Simulation summary

monoclinic Tl$_2$Ga$_2$S$_3$Se [Cm] / HSE / calculated electronic band gap 2.17 eV